La3ZnAg2 (space group P-3m1)
functional: r2SCAN
density of states within about 0.4 eV of the Fermi energy: 0.926 states/eV per atom
enthalpy of mixing ΔH_mix from the Pm-3m end members LaZn and LaAg: 2.808 meV per atom

RuRhAl2 intermetallic (space group P4/mmm, no. 123), (1+1) SL
functional: PBEsol
remark: doubtful
density of states within about 0.4 eV of the Fermi energy: 0.408 states/eV per atom

WSTe (space group F-43m, no. 216)
functional: PBEsol
density of states within about 0.4 eV of the Fermi energy: 0.633 states/eV per atom
G_VRH: 13.89 GPa
Hill-averaged Young's modulus: 39.02 GPa
elastic stiffness c11: 77.60 GPa
elastic stiffness c12: 63.35 GPa
elastic stiffness c44: 21.67 GPa

Co4HfZrSi4 (space group Cmmm)
functional: PBEsol
density of states within about 0.4 eV of the Fermi energy: 0.565 states/eV per atom
G_VRH: 116.5 GPa
Hill-averaged Young's modulus: 293.5 GPa
highest Γ-point phonon frequency of the simulation cell: 525.2 cm⁻¹
enthalpy of mixing ΔH_mix from the I4/mmm end members Co2HfSi2 and Co2ZrSi2: 0.275 meV per atom
Poisson's ratio (Voigt–Reuss–Hill average): 0.260

ordered Ba0.25Sr0.75 (space group Fm-3m, no. 225)
functional: PBEsol
density of states within about 0.4 eV of the Fermi energy: 1.368 states/eV per atom
G_VRH: 6.50 GPa
Hill-averaged Young's modulus: 16.48 GPa
highest Γ-point phonon frequency of the simulation cell: 100.2 cm⁻¹
enthalpy of mixing ΔH_mix with respect to pure Im-3m barium and Im-3m strontium: 4.921 meV per atom
Poisson's ratio (Voigt–Reuss–Hill average): 0.267

InW (space group Pm-3m)
functional: r2SCAN
density of states within about 0.4 eV of the Fermi energy: 0.898 states/eV per atom
enthalpy of mixing ΔH_mix with respect to pure Im-3m tungsten and Im-3m indium: 970.2 meV per atom

La2Bi intermetallic (space group I4/mmm, no. 139)
functional: r²SCAN+rVV10
density of states within about 0.4 eV of the Fermi energy: 1.115 states/eV per atom

AgIr3 intermetallic (space group Pm-3m, no. 221)
functional: vdW-DF-cx
density of states within about 0.4 eV of the Fermi energy: 1.477 states/eV per atom

NiOsAl2 intermetallic (space group P4/mmm, no. 123)
functional: vdW-DF-C09
density of states within about 0.4 eV of the Fermi energy: 0.290 states/eV per atom

rock-salt ScS (space group Fm-3m, no. 225)
functional: PBEsol
density of states within about 0.4 eV of the Fermi energy: 0.508 states/eV per atom
G_VRH: 57.96 GPa
Hill-averaged Young's modulus: 148.1 GPa
elastic stiffness c11: 267.6 GPa
elastic stiffness c12: 32.35 GPa
elastic stiffness c44: 34.55 GPa

PdAs2 (space group Pa-3)
functional: WC
density of states within about 0.4 eV of the Fermi energy: 0.262 states/eV per atom

La4PTe3 (space group Pm-3m)
functional: optB88-vdW
density of states within about 0.4 eV of the Fermi energy: 0.502 states/eV per atom
G_VRH: 28.10 GPa
Hill-averaged Young's modulus: 73.25 GPa
Poisson's ratio (Voigt–Reuss–Hill average): 0.303
vL (polycrystal): 4.037 km/s
polycrystalline shear wave velocity: 2.144 km/s